First-principles data

According to GGA-PBEsol, the band of the Si-N stretch of NH2 bonded to Si (3 modes per cell) at the reacting site before the step N-H* + Hf(NEtMe)4 → N-Hf(NEtMe)3* + HNEtMe on NH2-functionalized (101) face of α-cristobalite SiO2 (4.9 groups/nm²) (1.6 nm² cell) (remark: such values missed their lab check in r2SCAN+rVV10; one of several forms of this termination) has an intensity-weighted centroid of the harmonic frequencies of 868 1/cm.
At the GGA-PBEsol level, the band of the C-H stretch of CH3 bonded to N (the lower in wavenumber of 2 such; one mode per cell) at the reacting site after the step SiMe3(NMe2) → SiMe3* + NMe2* on Mo(110) with a (2×1) half-layer of O in threefold hollows (1.1 nm² cell) (remark: such values missed their lab check in r2SCAN+rVV10; the product may have lower forms) shows an ω_harm of 2667 1/cm.